Simulation summary

Calculations on pyrite-type CdSe2 [#205] (under biaxial strain of +2% in the (001) plane, other dimensions fixed) with PBE yield a mean electron effective mass of 0.44 electron masses.
Calculations on Mn2Sb2Te5 [#164] (under +1.5% shear between [1-100] and [0001]) with rev-vdW-DF2 yield a density of states within about 0.2 eV of the Fermi level of 0.279 states/eV per atom, a spin polarisation near the Fermi level of 12.50 %, a largest spin moment on one atom of 4.127 μB, an energy relative to the unstrained cell of 0.515 meV/atom and a shear stress of 0.385 GPa.
Calculations on InGaAlP3 [#44] (under biaxial strain of +2% in the (001) plane, other dimensions fixed) with PBE yield a computed smallest direct gap of 1.150 eV.
With PBE+D3(BJ), we obtain for Zn2PCl [#156] (under biaxial strain of +1.5% in the (0001) plane) a strain normal to the (0001) plane of -0.854 %.
Calculations on BaSeO4 [F-43m] (on the lattice of BaSO4) with PBEsol yield a bulk modulus of 88 GPa.
With PBEsol, we obtain for TiVO4 [#31] a formation energy of -2.72 eV per atom.
With MACE-MPA-0 (machine-learned potential), we obtain for PbHgZnS3 [#156] (remark: without LO-TO splitting) a highest zone-center phonon frequency of 292 cm⁻¹.
Calculations on PtNi3Si4 [#6] with GFN1-xTB (tight binding) (remark: doubtful: it relaxed to a cell whose proportions differ from the given one's by over 8%) yield a volume of 14.5 Å³ per atom.
Calculations on SbB7N8 [#8] (+1.5% strain along [010], no Poisson relaxation) with GFN1-xTB (tight binding) yield a computed band gap of 0.75 eV.
Calculations on C [Fd-3m] (+2% biaxial strain in the (001) plane) with r2SCAN (remark: without LO-TO splitting) yield a highest zone-center phonon frequency of 1291 cm⁻¹. Experiment gives unstrained C (diamond, Fd-3m) a highest zone-centre phonon of 1332 cm⁻¹ (single crystal, T2g, Raman).
With SCAN, we obtain for WNbS4 [#187] a density of states within about 0.2 eV of the Fermi level of 0.413 states/eV per atom.
With PET-OMat-S (machine-learned potential), we obtain for Hf2Zr3MoN6 [Cm] (-2.25% biaxial strain in the (100) plane, other dimensions held) an energy relative to the unstrained cell of 22.95 meV/atom and a mean in-plane stress, positive in tension of -14.99 GPa.
Calculations on CdZnTe2 [Pmn21] (+1% biaxial strain in the (001) plane) with bond-order (force field) yield a volume of 31.0 Å³ per atom.
Calculations on Sn5STe4 [#139] (under biaxial strain of +0.5% in the (001) plane) with PBE yield a volume of 31.8 Å³ per atom.
With AM05, we obtain for B3Al2Sb5 [#119] a volume of 22.3 Å³ per atom.
Calculations on CaMg2Bi2 [#164] (+3% strain along [0001], no Poisson relaxation) with LDA yield a lowest optical phonon at the zone centre (negative if imaginary) of 58.98 cm⁻¹.
Calculations on SnGeO4 [#113] with r2SCAN yield an elastic constant C13 of 160.1 GPa, an elastic constant C33 of 506.3 GPa, an elastic constant C44 of 118.0 GPa, a Poisson's ratio (Hill average) of 0.275, a longitudinal speed of sound in a polycrystal of 7.633 km/s and a transverse speed of sound in a polycrystal of 4.251 km/s.
With PBEsol, we obtain for Ca6As2Cl3Br3 [Pmmm] a lattice constant a of 5.723 Å, a lattice constant b of 5.837 Å, a lattice constant c of 11.56 Å, a density of 3.166 g/cm³, a mean distance to the nearest neighbour of 2.865 Å and a shortest distance from Br to its first shell of neighbours of 2.861 Å.
With PBE+D3(BJ), we obtain for SiSSe [#156] a bulk modulus of 45 GPa.
With MACE-MPA-0+D3(BJ) (machine-learned potential), we obtain for BCT-zinc oxide a formation energy of -1.53 eV per atom. Experiment gives ZnO (zincite, P63mc) a formation enthalpy of -348.28 kJ/mol (298 K).
With SevenNet-l3i5 (machine-learned potential), we obtain for PdCo2 [#194] a volume of 13.1 Å³ per atom.
Calculations on Ge2VSbTe5 [#156] with r2SCAN yield a net magnetic moment of 0.24 μB per atom.
Calculations on MgCdZnSe3 [#156] with r²SCAN+D3(BJ) yield a computed smallest direct gap of 1.462 eV.
With PBEsol, we obtain for a two-dimensional structure of hafnium nitride iodide (HfNI) (biaxial in-plane strain ε = +1%) (remark: without LO-TO splitting) a highest zone-center phonon frequency of 651 cm⁻¹.